Within r2SCAN meta-GGA, trigonal AcAlPuO6 [#149] is found to have a saturation magnetisation μ_0M_s of 0.18 T.

Within r2SCAN meta-GGA, triclinic CsHPO3F [#2] is found to have a H–O nearest-neighbor distance of 1.02 Å, a P–O nearest-neighbor distance of 1.48 Å, a P–F nearest-neighbor distance of 1.59 Å and a Cs–O nearest-neighbor distance of 3.04 Å.

Within r2SCAN+rVV10 shifted to the HSE06 gap, orthorhombic Ca2MgSb2 [#36] is found to have an index of refraction for a-polarized light (589 nm) of 3.71, a n (E ∥ b, λ = 589 nm) of 3.84 and a c-axis refractive index at 589 nm of 3.62.

Within r2SCAN meta-GGA, tetragonal Ti2VGa2 [#127] is found to have a 3d-projected electron count per Ti site in the occupied bands of 2.9, a normalized first moment of the occupied Ti 3d projected density of states about EF of -1.55 eV, a 3d-projected electron count per V site in the occupied bands of 3.8, a normalized first moment of the occupied V 3d projected density of states about EF of -1.51 eV, a 4s-projected electron count per Ga site in the occupied bands of 1.1 and a normalized first moment of the occupied Ga 4s projected density of states about EF of -6.95 eV.

Within r2SCAN meta-GGA, tetragonal Ti2CoCu [#123] is found to have an unscreened Drude plasma frequency ħω_p of 4.07 eV, a minimum unscreened plasma energy over polarizations of 3.90 eV, an energy of the lowest plasmon mode of 7.67 eV, a solar absorptance at zero transmittance of 46 %, a daylight transmittance of a 10 nm film of 26 % and a spectral extent of optical hyperbolicity of 0.00 eV.

Within r2SCAN+rVV10 shifted to the HSE06 gap, Pu2Cl8F [P-1] is found to have a calculated absorption onset relative to the band gap of 0.06 eV, a photon energy hν at the 10 per micron onset of direct absorption of 2.31 eV, a 589 nm absorption coefficient due to k-conserving transitions of 2.7 per μm and a maximum theoretical PV efficiency for a 0.5-micrometer-thick absorber (direct absorption only) of 22.4 %.

Within r2SCAN+rVV10, orthorhombic TiNiBi [#51] is found to have a real part of the relative permittivity at 633 nm of 1.9 and an imaginary dielectric function ε2(633 nm) of 20.

Within r2SCAN meta-GGA, triclinic La2AgPdO6 [#2] is found to have a 4d-projected electron count per Ag site in the occupied bands of 9.4, a DOS-weighted average of E − E_VBM over occupied Ag 4d states of -3.65 eV, a 5d-projected electron count per La site in the occupied bands of 1.1, a DOS-weighted average of E − E_VBM over occupied La 5d states of -3.24 eV, a 4f-projected electron count per La site in the occupied bands of 0.2 and a DOS-weighted average of E − E_VBM over occupied La 4f states of -2.19 eV.

trigonal Zr2Cu3AuAl2 [#156] was studied in r2SCAN meta-GGA, where its reflectivity for light of wavelength 450 nm equals 51 %, its reflectivity for light of wavelength 550 nm equals 50 %, its reflectivity for light of wavelength 633 nm equals 50 % and its reflectivity for light of wavelength 650 nm equals 49 %.

Sc4GeSiC [Cmcm] was studied in HSE06 hybrid DFT, where its calculated Eg equals 0.0 eV.

Within r2SCAN meta-GGA, Ir7Zn [Fm-3m] is found to have a real part of the relative permittivity at 633 nm of -23 and an imaginary dielectric function ε2(633 nm) of 30.

cubic NbFe4Co [#216] was studied in r2SCAN meta-GGA, where its g(EF) equals 1.05 per eV per atom.

orthorhombic Li2Ca7TlN2 [#65] was studied in r2SCAN meta-GGA, where its average Bader volume of Li equals 5.2 Å3, its average Bader volume of Ca equals 17.9 Å3, its average Bader volume of Tl equals 57.3 Å3 and its average Bader volume of N equals 22.9 Å3.

Within r2SCAN meta-GGA, monoclinic CaScO(AsO4) [#15] (remark: elastically unstable) is found to have a stiffness matrix element C44 of 27.0 GPa, a stiffness matrix element C55 of 64.5 GPa, a stiffness matrix element C66 of 20.1 GPa, a stiffness matrix element C15 of 25.6 GPa, a stiffness matrix element C25 of 1.4 GPa and a stiffness matrix element C35 of -16.1 GPa.

Within HSE06 hybrid DFT, monoclinic Ag(BF4)2 [#12] is found to have a calculated Eg (direct) of 2.76 eV.

tetragonal Ca2Rh4ZnSb3 [#115] was studied in r2SCAN meta-GGA, where its unscreened Drude plasma frequency ħω_p equals 3.75 eV, its minimum unscreened plasma energy over polarizations equals 3.46 eV, its energy of the lowest plasmon mode equals 13.70 eV, its −Re(ε)/Im(ε) at a wavelength of 633 nm equals 0.33, its solar absorptance at zero transmittance equals 41 % and its daylight transmittance of a 10 nm film equals 33 %.